DFT results

crystal	space group	functional	result
ordered Ba0.5Sr0.5ZnOSe	No. 156	r2SCAN meta-GGA	mean force-constant self-term for Ba 111 N/m; mean force-constant self-term for Sr 101 N/m; mean force-constant self-term for Zn 121 N/m; mean force-constant self-term for O 144 N/m; mean force-constant self-term for Se 96 N/m
ordered YAgSe1.5S0.5	No. 8	r2SCAN meta-GGA	C46 -1.2 GPa